Relaxed structures from a DFT study of Cu on Ga's site at the perfect basal screw dislocation in GaN (P63mc)

They can include metastable forms and reference structures, such as a clean host or a free molecule. Learned potentials proposed many of the starting structures, and made any amorphous part.

The defect in the dipole's cell (CuGa287N288, charge -2), relaxed in r2SCAN:
576
Lattice="16.6421 -15.5336 1.5917 16.5744 15.5336 -1.592 0 0 12.7345" pbc="T T T"
N 23.256 7.455 -0.695
Ga 10.363 8.078 -0.619
N 12.204 7.444 -0.47
Ga 21.431 8.087 -0.523
N 21.43 10.049 -0.5
Ga 12.204 10.671 -0.484
N 21.42 4.868 -0.406
Ga 12.218 5.496 -0.413
N 17.731 7.46 -0.409
Ga 15.894 8.091 -0.398
N 15.894 10.042 -0.401
Ga 17.734 10.679 -0.399
N 15.898 4.866 -0.31
Ga 17.74 5.507 -0.323
N 17.73 12.631 -0.326
Ga 15.889 13.268 -0.302
N 12.201 2.26 -0.178
Ga 21.382 2.901 -0.196
N 17.715 2.276 -0.125
Ga 15.892 2.915 -0.139
N 15.928 -0.317 0.146
Ga 17.764 0.33 0.127
N 21.401 -0.372 0.246
Ga 12.242 0.314 0.185
N 3.86 2.271 0.205
Ga 29.72 2.911 0.162
N 17.773 -2.905 0.334
Ga 15.937 -2.266 0.304
N 26.008 2.241 0.321
N 12.249 -2.916 0.389
Ga 21.45 -2.29 0.443
N 10.43 -0.327 0.378
Ga 23.211 0.32 0.367
Ga 10.414 -2.274 0.528
N 10.41 -5.492 0.646
Ga 7.609 2.898 0.562
N 7.612 4.846 0.614
Ga 26.045 5.48 0.586
Ga 23.309 -4.85 0.671
N 23.294 -2.907 0.661
Ga 6.701 -4.86 0.927
Ga 24.211 2.894 0.917
N 24.221 4.847 0.945
Ga 24.197 8.075 0.864
N 27.011 -5.511 0.95
N 6.689 -2.897 0.959
Ga 9.442 5.485 0.969
N 9.429 7.434 0.958
Ga 27.009 -2.263 1.068
N 20.492 7.46 1.085
Ga 13.13 8.087 1.128
N 13.133 10.033 1.113
Ga 20.502 10.675 1.108
N 28.849 -2.919 1.204
Ga 4.853 -2.277 1.169
N 27.026 -0.326 1.222
N 9.391 2.243 1.247
N 13.143 4.856 1.203
Ga 20.503 5.502 1.181
N 14.969 7.453 1.194
Ga 18.659 8.091 1.176
N 18.659 10.046 1.184
Ga 14.969 10.677 1.192
Ga 6.645 0.344 1.313
N 18.653 4.875 1.278
Ga 14.98 5.502 1.268
N 14.97 12.626 1.275
Ga 18.655 13.266 1.272
N 4.838 -0.323 1.386
N 32.534 -0.316 1.449
Ga 28.832 0.321 1.405
N 20.412 2.264 1.441
Ga 13.134 2.909 1.404
Ga 1.143 0.328 1.475
N 14.963 2.271 1.47
Ga 18.624 2.921 1.46
N 14.997 -13.26 1.711
Ga 18.678 -12.613 1.744
Ga 15.004 0.322 1.72
N 13.176 -0.323 1.792
N 18.666 -0.322 1.755
Ga 20.498 0.335 1.778
N 28.812 2.266 1.756
Ga 4.795 2.923 1.836
N 18.7 -10.663 1.906
Ga 15.011 -10.033 1.907
N 15.012 -2.908 1.912
Ga 18.693 -2.266 1.924
Ga 26.971 2.904 1.905
N 13.183 -10.671 1.966
Ga 20.535 -10.023 1.998
N 15.014 -8.079 1.987
Ga 13.169 -7.45 2.048
Ga 18.696 -7.44 2.009
N 18.697 -5.493 2.006
Ga 15.013 -4.858 1.993
N 20.523 -2.918 2.042
Ga 13.175 -2.273 1.955
Ga 9.446 0.313 1.961
N 6.589 2.237 2.024
N 20.536 -8.077 2.101
N 13.177 -5.497 2.069
Ga 20.539 -4.859 2.087
N 24.283 -0.335 2.091
N 26.995 4.856 2.148
N 9.466 -8.088 2.213
Ga 9.472 -4.861 2.248
N 9.464 -2.906 2.162
Ga 6.663 5.486 2.195
Ga 24.235 -7.451 2.311
N 24.241 -5.502 2.286
Ga 24.243 -2.259 2.268
N 7.636 -5.492 2.5
Ga 26.079 -4.859 2.527
Ga 7.64 -2.263 2.54
N 23.267 7.437 2.48
N 26.072 -2.918 2.622
N 10.386 4.845 2.601
Ga 23.275 5.466 2.552
Ga 10.362 8.08 2.564
N 12.203 7.446 2.713
Ga 21.433 8.081 2.658
N 21.434 10.042 2.682
Ga 12.204 10.671 2.699
N 3.919 -2.903 2.761
Ga 29.769 -2.268 2.82
N 7.687 -0.317 2.754
Ga 26.037 0.328 2.819
N 23.184 2.227 2.816
Ga 10.376 2.903 2.837
N 21.426 4.872 2.772
Ga 12.217 5.497 2.77
N 17.73 7.461 2.775
Ga 15.893 8.092 2.786
N 15.895 10.042 2.781
Ga 17.735 10.679 2.784
N 15.896 4.867 2.875
Ga 17.738 5.508 2.863
N 17.732 12.631 2.856
Ga 15.891 13.267 2.881
N 2.078 -0.317 3.04
N 29.781 -0.321 2.98
Ga 3.901 0.336 3.026
N 12.201 2.26 3.005
Ga 21.406 2.908 2.959
Ga 31.602 0.324 3.057
N 17.701 2.276 3.075
Ga 15.883 2.916 3.052
N 17.758 -13.259 3.313
Ga 15.921 -12.618 3.313
N 15.922 -0.318 3.334
Ga 17.755 0.331 3.32
Ga 29.742 2.914 3.349
N 21.435 -0.327 3.423
Ga 12.242 0.314 3.369
N 3.863 2.272 3.386
N 15.942 -10.667 3.485
Ga 17.774 -10.025 3.503
N 17.769 -2.903 3.525
Ga 15.933 -2.266 3.491
Ga 23.246 0.367 3.523
N 26.009 2.255 3.505
N 21.465 -10.661 3.591
Ga 12.247 -10.036 3.578
N 12.244 -8.08 3.647
N 17.775 -8.076 3.595
Ga 15.934 -7.441 3.579
N 15.938 -5.491 3.587
Ga 17.777 -4.851 3.59
N 12.249 -2.917 3.573
Ga 21.463 -2.266 3.627
N 10.43 -0.326 3.562
Ga 21.467 -7.442 3.709
N 21.471 -5.495 3.696
Ga 12.246 -4.867 3.665
Ga 10.415 -2.272 3.712
Ga 7.609 2.899 3.746
Ga 10.397 -7.455 3.791
N 10.408 -5.497 3.826
N 23.297 -2.901 3.85
N 7.612 4.847 3.797
Ga 26.052 5.489 3.783
N 23.302 -8.097 3.88
Ga 23.31 -4.846 3.858
Ga 24.201 8.078 4.047
N 27.01 -5.507 4.132
Ga 6.7 -4.854 4.111
N 6.689 -2.894 4.142
N 24.227 4.867 4.141
N 9.429 7.436 4.141
Ga 24.215 2.909 4.231
Ga 9.442 5.486 4.152
Ga 27.011 -2.262 4.251
N 20.495 7.463 4.266
Ga 13.13 8.086 4.311
N 13.134 10.032 4.295
Ga 20.503 10.675 4.29
N 28.85 -2.919 4.387
Ga 4.852 -2.275 4.353
N 27.032 -0.324 4.399
N 9.39 2.244 4.43
N 13.141 4.857 4.386
Ga 20.504 5.506 4.365
N 14.969 7.454 4.378
Ga 18.66 8.093 4.358
N 18.66 10.047 4.367
Ga 14.97 10.677 4.375
Ga 6.644 0.345 4.497
N 18.658 4.875 4.459
Ga 14.978 5.503 4.452
N 14.974 12.624 4.458
Ga 18.654 13.266 4.456
N 4.837 -0.322 4.57
N 32.54 -0.318 4.629
Ga 28.84 0.321 4.588
N 20.459 2.278 4.603
Ga 13.13 2.911 4.589
Ga 18.647 2.921 4.636
Ga 1.148 0.328 4.657
N 14.957 2.271 4.658
N 15.008 -13.261 4.892
Ga 18.682 -12.612 4.925
N 18.685 -0.313 4.936
Ga 15.002 0.323 4.908
N 28.829 2.267 4.931
N 13.175 -0.323 4.977
Ga 20.519 0.347 4.97
Ga 4.794 2.923 5.02
N 13.185 -10.669 5.146
N 18.702 -10.662 5.088
Ga 15.015 -10.029 5.09
N 15.012 -2.907 5.098
Ga 13.174 -2.273 5.14
Ga 18.699 -2.259 5.108
Ga 9.446 0.314 5.144
Ga 26.991 2.911 5.088
Ga 20.536 -10.021 5.181
N 15.014 -8.077 5.17
Ga 13.17 -7.446 5.231
Ga 18.699 -7.435 5.193
N 18.702 -5.487 5.19
Ga 15.014 -4.856 5.177
N 20.533 -2.899 5.224
N 6.588 2.237 5.208
N 20.537 -8.075 5.285
N 13.177 -5.495 5.252
Ga 20.544 -4.846 5.271
N 9.464 -2.905 5.345
N 24.281 -0.301 5.275
N 27.006 4.862 5.331
N 9.468 -8.083 5.398
Ga 9.473 -4.861 5.43
Ga 6.663 5.486 5.379
Ga 24.235 -7.449 5.495
N 24.241 -5.501 5.47
Ga 24.243 -2.235 5.454
N 7.635 -5.492 5.68
Ga 26.077 -4.855 5.71
Ga 7.64 -2.261 5.723
Ga 23.275 5.494 5.744
N 23.266 7.457 5.659
Ga 10.362 8.081 5.747
N 26.07 -2.914 5.801
N 10.385 4.845 5.784
Ga 21.43 8.089 5.843
N 3.918 -2.902 5.944
N 7.687 -0.315 5.937
N 23.219 2.272 5.941
N 12.203 7.446 5.896
N 21.433 10.048 5.866
Ga 12.207 10.668 5.883
Ga 29.774 -2.269 6.003
Ga 26.049 0.334 6.004
Ga 10.375 2.903 6.021
N 21.427 4.888 5.956
Ga 12.217 5.498 5.955
Ga 17.738 5.509 6.045
N 17.73 7.462 5.956
Ga 15.893 8.092 5.969
N 15.894 10.042 5.965
Ga 17.734 10.68 5.967
N 17.73 12.632 6.04
Ga 21.421 2.927 6.147
N 15.897 4.867 6.056
Ga 15.889 13.268 6.067
N 2.076 -0.316 6.225
N 29.794 -0.325 6.157
Ga 3.899 0.336 6.211
Ga 31.611 0.325 6.238
N 12.199 2.261 6.191
N 17.712 2.279 6.248
Ga 15.89 2.916 6.231
N 17.767 -13.26 6.494
Ga 15.936 -12.615 6.493
N 15.932 -0.315 6.517
Ga 17.769 0.335 6.505
Ga 29.772 2.919 6.521
N 21.458 -0.304 6.609
Ga 12.241 0.315 6.553
N 3.861 2.272 6.571
N 15.947 -10.665 6.666
Ga 17.778 -10.022 6.686
N 17.775 -2.898 6.709
Ga 15.938 -2.263 6.674
N 10.429 -0.325 6.745
N 26.024 2.259 6.659
N 21.464 -10.662 6.774
Ga 12.255 -10.03 6.763
N 12.247 -8.075 6.83
N 17.778 -8.073 6.777
Ga 15.937 -7.438 6.762
N 15.941 -5.488 6.77
Ga 12.247 -4.865 6.849
Ga 17.78 -4.846 6.774
N 12.248 -2.915 6.757
Ga 21.474 -2.247 6.814
Ga 23.27 0.401 6.752
Ga 21.467 -7.438 6.892
N 21.472 -5.49 6.878
Ga 10.414 -2.271 6.896
Ga 7.608 2.898 6.93
Ga 10.401 -7.449 6.978
N 10.409 -5.492 7.008
Ga 23.312 -4.839 7.041
N 23.303 -2.894 7.031
N 7.612 4.846 6.98
Ga 26.054 5.495 6.972
N 23.302 -8.097 7.063
Ga 24.203 8.094 7.229
N 27.011 -5.506 7.314
Ga 6.7 -4.851 7.294
N 6.688 -2.891 7.324
N 24.225 4.891 7.314
Ga 9.442 5.486 7.336
N 9.429 7.435 7.324
Ga 27.019 -2.272 7.43
Ga 24.229 2.927 7.431
N 20.49 7.468 7.448
Ga 4.851 -2.274 7.536
Ga 13.131 8.084 7.495
Ga 18.657 8.094 7.541
N 13.134 10.029 7.48
Ga 20.5 10.68 7.474
N 28.858 -2.925 7.57
N 27.06 -0.343 7.559
N 9.389 2.244 7.615
N 13.143 4.858 7.57
N 18.654 4.881 7.641
Ga 14.98 5.503 7.636
Ga 20.5 5.511 7.551
N 14.97 7.453 7.562
N 18.657 10.049 7.55
Ga 14.969 10.677 7.559
N 14.97 12.625 7.643
Ga 18.653 13.267 7.64
Ga 6.644 0.345 7.682
N 4.837 -0.321 7.753
N 32.534 -0.317 7.818
Ga 1.144 0.328 7.844
Ga 28.858 0.322 7.764
N 14.962 2.272 7.838
N 20.456 2.296 7.773
Ga 13.134 2.91 7.772
Ga 18.651 2.927 7.815
N 15.03 -13.261 8.067
Ga 18.679 -12.613 8.112
N 18.703 -0.305 8.12
Ga 15.005 0.324 8.089
N 28.881 2.263 8.086
N 13.177 -0.322 8.159
Ga 20.547 0.37 8.163
Ga 4.793 2.922 8.204
Ga 27.047 2.897 8.233
N 13.196 -10.664 8.325
N 18.701 -10.663 8.272
Ga 15.022 -10.026 8.273
N 15.013 -2.906 8.28
Ga 13.175 -2.272 8.323
Ga 18.709 -2.251 8.292
Ga 9.445 0.313 8.329
Ga 20.535 -10.022 8.364
N 15.018 -8.075 8.352
Ga 13.174 -7.445 8.415
Ga 18.7 -7.433 8.377
N 13.178 -5.493 8.435
N 18.705 -5.485 8.373
Ga 15.015 -4.855 8.36
N 20.542 -2.891 8.406
N 6.588 2.237 8.392
N 20.537 -8.077 8.466
Ga 20.548 -4.839 8.454
N 9.465 -2.901 8.527
N 24.316 -0.318 8.462
N 27.018 4.859 8.506
N 9.47 -8.075 8.58
Ga 9.475 -4.855 8.614
Ga 24.251 -2.235 8.643
Ga 6.663 5.485 8.562
Ga 24.235 -7.45 8.677
N 24.243 -5.502 8.651
N 23.256 7.492 8.828
N 7.638 -5.479 8.861
Ga 26.079 -4.857 8.894
Ga 7.639 -2.263 8.908
Ga 23.268 5.524 8.925
Ga 10.363 8.079 8.931
N 26.079 -2.919 8.987
N 23.17 2.195 8.983
N 10.386 4.845 8.968
Ga 21.425 8.099 9.025
N 3.917 -2.899 9.127
N 7.686 -0.316 9.122
N 21.425 4.894 9.135
Ga 12.218 5.497 9.138
N 12.204 7.445 9.081
N 17.73 7.463 9.142
N 15.893 10.043 9.149
N 21.427 10.057 9.051
Ga 12.206 10.665 9.067
Ga 29.768 -2.268 9.191
Ga 26.097 0.297 9.168
Ga 10.376 2.902 9.204
N 15.899 4.867 9.241
Ga 17.74 5.51 9.23
Ga 15.894 8.092 9.153
Ga 17.733 10.68 9.152
N 17.73 12.632 9.224
Ga 21.464 2.934 9.323
Ga 15.888 13.268 9.25
N 2.075 -0.316 9.41
N 29.778 -0.323 9.354
Ga 3.899 0.336 9.395
Ga 31.597 0.325 9.429
N 12.2 2.26 9.373
N 17.715 2.28 9.427
Ga 15.893 2.916 9.414
N 17.761 -13.259 9.682
Ga 15.925 -12.619 9.686
N 15.932 -0.315 9.697
Ga 12.242 0.315 9.736
Ga 17.769 0.335 9.681
N 26.2 2.138 9.743
Ga 29.733 2.906 9.728
N 21.494 -0.294 9.797
N 3.86 2.272 9.756
N 15.944 -10.667 9.853
Ga 12.258 -10.031 9.945
Ga 17.775 -10.025 9.87
Ga 15.936 -7.44 9.947
N 12.25 -2.914 9.94
N 17.774 -2.9 9.886
Ga 15.938 -2.264 9.856
N 10.43 -0.326 9.929
Ga 23.327 0.487 9.92
N 21.464 -10.662 9.958
N 12.252 -8.075 10.011
N 17.777 -8.076 9.959
N 15.94 -5.49 9.953
Ga 12.249 -4.864 10.033
Ga 17.779 -4.847 9.955
Ga 21.487 -2.235 9.996
Ga 21.467 -7.444 10.073
N 21.473 -5.498 10.056
Ga 10.415 -2.273 10.081
Ga 7.608 2.898 10.113
Cu 24.55 3.13 10.148
Ga 26.035 5.493 10.149
N 23.303 -8.099 10.246
Ga 10.406 -7.445 10.16
N 10.411 -5.486 10.19
Ga 23.312 -4.847 10.222
N 23.306 -2.907 10.213
N 7.612 4.846 10.164
Ga 24.202 8.059 10.419
N 27.01 -5.509 10.5
Ga 6.701 -4.858 10.482
N 6.689 -2.895 10.51
N 24.209 5.023 10.483
Ga 9.442 5.484 10.519
N 9.429 7.433 10.509
Ga 27.015 -2.281 10.629
N 20.494 7.465 10.634
Ga 4.852 -2.276 10.72
Ga 20.508 5.504 10.735
N 14.97 7.453 10.746
Ga 13.131 8.085 10.68
Ga 18.661 8.092 10.727
N 13.134 10.03 10.666
N 18.657 10.047 10.735
Ga 14.969 10.677 10.743
Ga 20.5 10.679 10.66
N 28.856 -2.93 10.757
N 27.038 -0.362 10.791
N 9.39 2.244 10.798
N 13.143 4.857 10.753
N 18.657 4.877 10.826
Ga 14.98 5.502 10.819
N 14.969 12.626 10.827
Ga 18.653 13.267 10.824
N 4.837 -0.322 10.937
Ga 6.644 0.343 10.865
N 20.464 2.28 10.949
N 32.533 -0.317 11.002
Ga 1.142 0.328 11.027
Ga 28.822 0.331 10.962
N 14.962 2.271 11.02
Ga 13.134 2.91 10.955
Ga 18.657 2.922 10.993
N 15.007 -13.261 11.263
Ga 18.678 -12.614 11.297
N 13.177 -0.322 11.343
N 18.691 -0.313 11.297
Ga 15.005 0.323 11.27
Ga 20.535 0.346 11.326
N 28.796 2.274 11.306
Ga 4.793 2.922 11.388
Ga 26.887 2.901 11.404
N 13.187 -10.672 11.515
N 18.7 -10.663 11.457
Ga 15.014 -10.032 11.459
Ga 20.535 -10.024 11.549
N 15.015 -8.079 11.537
Ga 15.014 -4.857 11.544
N 15.013 -2.907 11.462
Ga 13.176 -2.272 11.506
Ga 18.705 -2.259 11.47
Ga 9.445 0.313 11.512
Ga 13.171 -7.448 11.601
Ga 18.697 -7.439 11.56
N 13.177 -5.495 11.62
N 18.7 -5.492 11.555
Ga 20.543 -4.855 11.628
N 20.533 -2.914 11.57
N 24.287 -0.324 11.65
N 6.588 2.236 11.575
N 20.536 -8.078 11.65
N 9.464 -2.908 11.712
N 27 4.856 11.698
Ga 6.663 5.485 11.746
N 9.484 -8.061 11.759
N 24.24 -5.507 11.835
Ga 9.471 -4.866 11.8
Ga 24.245 -2.249 11.816
Ga 24.234 -7.454 11.861
N 7.635 -5.495 12.05
Ga 26.076 -4.864 12.081
Ga 7.64 -2.265 12.091
Ga 23.273 5.462 12.083
N 26.068 -2.928 12.179
N 10.386 4.845 12.152
N 3.917 -2.899 12.312
N 7.687 -0.317 12.305
Ga 29.768 -2.266 12.371
Ga 26.026 0.324 12.368
Ga 10.377 2.902 12.388
N 29.778 -0.321 12.535
N 23.05 2.102 12.476
N 2.075 -0.316 12.592
Ga 3.899 0.335 12.578
Ga 31.596 0.326 12.61
N 17.758 -13.259 12.866
Ga 15.92 -12.619 12.87
N 15.942 -10.668 13.038
N 21.464 -10.662 13.142
Ga 12.244 -10.043 13.129
Ga 17.773 -10.026 13.055
N 17.775 -8.078 13.144
Ga 15.934 -7.443 13.13
N 15.938 -5.492 13.137
Ga 17.778 -4.852 13.137
N 12.248 -8.082 13.198
N 21.468 -5.496 13.242
Ga 12.247 -4.866 13.218
Ga 10.402 -7.452 13.342
Ga 21.466 -7.443 13.258
N 23.302 -8.099 13.431
